First-principles data

[r2SCAN on HSE06 geometries] ordered Hf0.5Zr0.5O2 (Pc, No. 7), N dopant on an O site next to a La dopant on a Zr site (NO–LaZr), polar orthorhombic phase, Hf and Zr in alternate (001) planes, charge +1, spin 1/2, on the O site with 2 Hf and 2 Zr at a mean 2.19 Å, about C1 symmetry, nucleus: Zr with 6 O at 1.97 to 2.25 Å and 1 N at 2.17 Å, 2.17 Å from the atom with the most spin: Voronoi atomic spin population ρ = -0.008 electrons
[rev-vdW-DF2] Ir(111) with 0.25 ML of O in fcc hollows, (2×2), band of the antisymmetric C-H stretch of CH3 bonded to C (2 modes per cell) at the reacting site after the step Ru(EtCp)2 → C14H17Ru* + H* (Ru(EtCp)2 dissociates at a C-H bond of an ethyl's CH3), slab model with a cell area of 1.0 nm² (remark: not checked against measurements; the product may have lower forms): absolute IR intensity A per cell (E-field perpendicular to the surface) = 2.8 km/mol
[DD-r2SCAN] baddeleyite-type hafnia, Sn dopant on a Hf site next to a Mg dopant on a Hf site (SnHf–MgHf), lowest-energy configuration for each charge state (remark: the pair may not be bound; its two charges lie on unlike sites or axes; not checked against measurements): trap level E_t − E_v (-4/-2) = 5.47 eV, dε(-2/-4)/dP, referenced to the VBM = 57 meV/GPa, pressure coefficient of E_C − ε(-2/-4) = -49 meV/GPa
[LDA on r2SCAN+rVV10 geometries] a shorted capacitor of wurtzite Zn0.67Mg0.33O (0001) between Rh(111) electrodes, 8 cation planes thick, ordered alloy with zigzag chains of the rarer cation, fcc Rh strained to fit the film, abrupt single-domain model (remark: the same calculation in HSE06 missed its lab check; a band edge is near the Fermi level in r2SCAN+rVV10, so carriers may spill into the film): electron barrier height for polarization directed away from the interface = -0.04 eV, n-type SBH (polarization into the interface) = 0.51 eV, hole injection barrier at the electrode from which the polarization points away = 1.70 eV, p-type SBH (polarization into the interface) = 1.14 eV
[DFT-LDA] P21/c monoclinic phase of ZrO2 with Lu dopants at 6.25% of cation sites and charge-neutralizing O vacancies at 1.56% of sites, on a (111) polar-phase template at +2% epitaxial strain, in its own energetically favored orientation, one Zr30Lu2O63 quasirandom configuration (remark: not checked against measurements): ΔE relative to the polar Pca2_1 film = -8.8 meV per formula unit
[r2SCAN+rVV10 with HSE06 band edges] α-antimony(III) telluride, interstitial Mn atom (Mn_i), atoms exchanged with reservoirs of the pure elements (remark: an unsure finite-size correction; a lower state may be missing; not checked against measurements): defect formation energy E^f for a mid-gap Fermi level = 0.07 eV, most stable charge state with the Fermi level at midgap = 2 e
[r2SCAN meta-GGA] Mg on Nb's site in amorphous Ni60Nb40, mean over sites (remark: this method missed its lab check; a learned potential made the glass; only 2 sites gave a value; sites were chosen for an easy hop of the host's atom): activation energy offset from niobium self-diffusion by vacancy hopping (migration energy difference minus vacancy binding energy) = -0.48 eV
[harmonic transition-state theory on rev-vdW-DF2] the reaction H2O2* → 2 OH* on Mo(110) precovered with 4.5 N(CH3)2 per nm², 1.12 nm² cell (remark: this method missed its lab check on clean surfaces' barriers; the layer rearranges into a higher form than its reference, and a lower one may exist; any barrier to entering the layer is left out; only an estimate, as no saddle converged): log₁₀ of the reaction probability per gas-surface collision at 300 °C, without blocking by the layer = -0.2
[HSE06 on r2SCAN geometries] gallium zinc oxide (amorphous, 5 Ga per 1 Zn), without defects (remark: such values missed their lab check; a learned potential made the glass): mean size of the quadrupole coupling C_Q of ⁶⁷Zn, highest of 8 quenched samples = 23.9 MHz, 1σ quench-to-quench scatter of the mean absolute C_Q of ⁶⁷Zn (8 quenched samples) = 2.3 MHz, mean size of the quadrupole coupling C_Q of ⁷¹Ga, mean over 8 quenched samples = 17.0 MHz, gallium-71 mean absolute C_Q (min of 8 quenched samples) = 15.8 MHz, gallium-71 mean absolute C_Q (max of 8 quenched samples) = 18.4 MHz, 1σ spread of the average magnitude of the ⁷¹Ga nuclear quadrupole coupling constant (C_Q) over 8 quenched structures = 0.8 MHz
[transition-state theory on HSE06-D3(BJ)//r2SCAN+rVV10] (101) face of α-cristobalite (SiO2) bearing 4.9 NH2 per square nanometre, reaction N-H* + GaMe3 → N-GaMe2* + CH4 (first ligand exchange), computational cell spanning 1.63 nm^2 (remark: r2SCAN+rVV10 missed its lab check on barriers; the surface is metastable, as it has a lower form): log10 of the barrier-crossing rate in s⁻¹ per vacant site from the gas phase at 200 °C and 1 Torr = -2.7, log10 of the barrier-crossing rate in s⁻¹ per vacant site from the gas phase at 300 °C and 1 Torr = -2.2, log10 of the barrier-crossing rate in s⁻¹ per vacant site from the gas phase at 400 °C and 1 Torr = -1.8, base-10 log of the elementary-step rate constant, in s⁻¹, from the adsorbed initial state at 100 °C = -5.5, base-10 log of the elementary-step rate constant, in s⁻¹, from the adsorbed initial state at 200 °C = -1.7, base-10 log of the elementary-step rate constant, in s⁻¹, from the adsorbed initial state at 300 °C = 0.8
[HSE06 on r2SCAN geometries] interstitial Ge in Si-rich a-SiN:H (13 at.% H), cell average, taking the minimum-energy configuration from each cell (remark: not checked against measurements; the glass is a bond-switching model; a charge between them is left out, as it didn't stay on the guest; inside a band): trap level E_t − E_v (+2/+4) = -0.26 eV
[HSE06 ΔSCF on r2SCAN+rVV10 geometries] pristine (10-10)-oriented slab of wurtzite-phase ZnO, Ge atom (in GeH3; bonded to 3 H, and to O of the surface) of reacted GeH4 (split into GeH3 (on O) and H (on Zn)), θ = 0.75 nm⁻² (remark: not checked against measurements; a 3p hole stands in for the 3d one; other products may be lower): XPS chemical shift of Ge 3d5/2 vs. Ge bonded to 4 H in GeH4(g) = -0.24 eV
[binary-encounter-Bethe (BEB) theory on G0W0 levels//ωB97X-D3(BJ)] gaseous ScH2(NH2), name: amidodihydridoscandium (remark: not checked against measurements): 10 eV total electron ionisation (EI) cross-section = 0.0634 Å², 12 eV total electron ionisation (EI) cross-section = 0.899 Å², 15 eV total electron ionisation (EI) cross-section = 2.26 Å², 20 eV total electron ionisation (EI) cross-section = 4.18 Å², 30 eV total electron ionisation (EI) cross-section = 6.38 Å², 50 eV total electron ionisation (EI) cross-section = 7.87 Å²
[r2SCAN meta-GGA] wurtzite GaN with 4.17% Fe on the cation sublattice, stress-free, Ga46Fe2N48 SQS supercell, one configuration (remark: not checked against measurements): electromechanical coupling coefficient k_t² = 1.4 %
[r2SCAN+rVV10//rev-vdW-DF2] chd adsorbed on Ru(0001) precovered with 1.3 PhEt per nm², 1.59 nm² cell, PhEt: ethylbenzene, chd: 1,3-cyclohexadiene (remark: the same calculation in rev-vdW-DF2 missed its lab check on clean surfaces; the clean surface's cell may differ in width): ΔE_ads relative to the clean surface (positive = weaker adsorption) = 0.51 eV
[r2SCAN meta-GGA] zinc-blende ZnS (F-43m, No. 216), interstitial H atom next to a vacant Zn site (H_i–Va_Zn), charge -1, C3v symmetry, local vibrational mode: the 3rd highest of 3, mostly of atoms other than the defect's H, 2-fold degenerate, in a phonon gap (remark: its lab check passed, but had no case like this): harmonic vibrational frequency = 255 cm^-1, harmonic vibrational frequency (64-site supercell, single k-point) = 258 cm^-1, harmonic vibrational frequency of the deuterated defect (H → D) = 249 cm^-1
[r2SCAN+rVV10] CuInP2S6-type monolayer of CuInP2Se6, coherent single-domain switching under -1% biaxial strain, lattice vectors fixed (remark: not checked against measurements): E_b for polarization reversal = 83.31 meV per 10-atom cell
[non-spin-polarized r2SCAN+rVV10//rev-vdW-DF2] the reaction Ti(CH3)Cl3* → Ti(CH3)Cl2* + Cl* on Al3Ti(110) (remark: the same calculation in rev-vdW-DF2 missed its lab check; these minima needn't be the lowest): ΔE‡_fwd relative to the local minimum adjoining the TS on the reactant side = 0.620 eV, transition-state energy relative to the local minimum just after it on the reaction path = 0.014 eV
[HSE06 on r2SCAN geometries] indium gallium oxide (amorphous, 1 In per 2 Ga), Ga atom (bonded to 5 O; 3.95 Å from the defect) at interstitial H (charge -1; as H on metal; nearest metals In at 1.8 Å, In at 2.0 Å, Ga at 2.7 Å, Ga at 2.9 Å and Ga at 3.0 Å) (remark: such values missed their lab check; a learned potential made the glass; usually not the lowest form at this charge; the sign means little, as η is near 1): ⁷¹Ga quadrupolar coupling constant C_Q = 16.6 MHz
[r2SCAN-D4//ωB97X-D3(BJ)] gas-phase formation of HfH4 and HCl from HfH3Cl and H2 by protonolysis (remark: the same calculation in ωB97M-V missed its lab check on transition metals' reaction enthalpies): 298 K reaction enthalpy = 221.9 kJ mol⁻¹
[LDA on rescaled PBEsol geometries] Pt (Fm-3m), solute Fe on the (111) surface, unreconstructed, with the B step (close-packed, with a triangular microfacet), on the vicinal (332) surface with terraces 12.8 Å wide, one Fe per 8.3 Å of step (remark: the same calculation in r2SCAN+rVV10 missed its lab check): step binding energy (most stable step site vs. most stable terrace site, positive if the step is favored) = 0.06 eV, ΔE_step per unit step length (Fe, terrace → step) = -8 meV/Å, log10 of the step-to-terrace site occupancy ratio (most stable site of each, dilute Boltzmann estimate at 25 °C) = 1.1, log10 of the step-to-terrace site occupancy ratio (most stable site of each, dilute Boltzmann estimate at 200 °C) = 0.7, log10 of the step-to-terrace site occupancy ratio (most stable site of each, dilute Boltzmann estimate at 400 °C) = 0.5
[r2SCAN meta-GGA] gallium zinc oxide (amorphous, 1 Ga per 2 Zn), Zn atom (bonded to 5 O; 3.84 Å from the defect) at an O vacancy (charge 0; the missing O was bonded to 1 Ga and 3 Zn; nearest metals Zn at 1.4 Å, Ga at 1.7 Å, Zn at 1.9 Å, Zn at 2.4 Å and Zn at 3.4 Å) (remark: not checked against measurements; a learned potential made the glass; with the core hole its sign may differ): Zn 1s binding energy shift in the initial-state approximation, relative to the Zn mean in the pristine film = 0.05 eV, Zn 1s binding energy shift without final-state effects, relative to the same atom in the absence of the defect = 0.07 eV
[r2SCAN on HSE06 geometries] periclase (magnesia), vacant Mg site next to an Al dopant on a Mg site (VMg–AlMg), charge 0, spin 1/2, about Cs symmetry, nucleus: Al with 6 O at 1.91 to 2.06 Å, part of the defect, 3.58 Å from the atom with the most spin (remark: HSE06, which gave the structure, may spread the hole too far; its structure isn't quite that of the measured centre; the isotropic part lacks core polarization): ²⁷Al isotropic hyperfine coupling constant = -1.60 MHz, ²⁷Al anisotropic hyperfine constant b (A∥ = a + 2b) = 0.30 MHz
[r2SCAN+rVV10] W(CO)6 adsorbed on germanium (100)-(2×1) with one OH and one H on every dimer, the OH groups lined up on the same side of the row, molecular adsorption, coverage 0.78 nm⁻²: net atoms-in-molecules (Bader) charge on the adsorbate = -0.05 e, shift in the local vacuum level above the surface upon adsorption = 0.01 eV